First-principles data

PET-MAD-S 1.6 (machine-learned potential) run on ordered GeS₀.₂₅Te₀.₇₅ (Cm) finished: formation enthalpy = -0.06 eV per atom
PBE run on Pb₂MgCa₂Sr (Pmn2₁), Ga_Pb (7-fold site), doped with 12.5% gallium finished: lattice constant a = 5.000 Å, lattice constant b = 8.182 Å, c-axis lattice parameter = 10.02 Å, mean dopant–neighbour distance over the 7 closest atoms = 3.104 Å, relative change in mean atomic volume = -1.421 %
r2SCAN+rVV10 run on 2H-molybdenum ditelluride (P6₃/mmc), Teᵢ⁰, 24-site supercell, μ_Te at the Te-rich limit finished: defect formation enthalpy ΔHf = 3.86 eV
HSE06@PBE run on α-gallium oxide finished: calculated band gap Eg = 4.43 eV [experimental value: band gap 5.1 eV (α, corundum)]
PBE+D3 run on KAgSb2S4 (C2) finished: calculated band gap Eg = 0.91 eV
rSCAN run on Al2NP (P3m1), (11-20) surface, 5.2 Å film finished: valence band maximum below the vacuum level = 5.62 eV
PBE+D3(BJ) run on Mo₂S₂SeTe (P3m1), S_Mo⁰ (next to 3 S and 3 Se), 24-atom simulation cell finished: average outward displacement of the defect's nearest neighbors = 0.070 Å, maximum atomic displacement in the host lattice = 0.115 Å
LDA run on ZrSnS4 (C2/m) (remark: doubtful: it includes the strain energy of another functional's geometry) finished: formation enthalpy = -1.02 eV per atom
WC run on Sn₂Ag₃Ni₃ (P4̄m2), Fe_Ni (site 2 of 3), doped with 16.7% iron finished: mean density of states in a window of roughly ±0.4 eV centred on EF = 0.602 states/eV per atom, electron spin polarization in an energy window around EF = -13.32 %, net spin magnetic moment per cell = 2.505 Bohr magnetons, largest local magnetic moment (spin contribution) = 2.530 Bohr magnetons
PBEsol run on VSrN₂(010) surface (P2₁/c), t_film = 3.7 Å finished: surface energy = 1.04 J/m²
vdW-DF run on GeBiSbTe4 (R3m), sheet, 1 layer (remark: doubtful) finished: valence band maximum below the vacuum level = 5.18 eV
SevenNet-0 (machine-learned potential) run on Nb₂OC (Imm2) finished: bulk modulus B0 = 254 GPa
SevenNet-l3i5 (machine-learned potential) run on monoclinic GaAlO3 (C2/m), (001) surface, 11.0 Å film finished: surface energy = 1.87 J/m²
r2SCAN run on Ir₃Y₅ (P4/ncc), Zr_Y (10-fold site), site fraction 1/20 finished: ΔE_sub = -0.09 eV
PBE run on TiB (Pnma), (001) surface, 9.1 Å film finished: mean density of states in a window of roughly ±0.2 eV centred on EF = 0.737 states/eV per atom
AM05 run on rutile GeO2 (P42/mnm), (110) surface, 9.4 Å film finished: valence band maximum below the vacuum level = 7.48 eV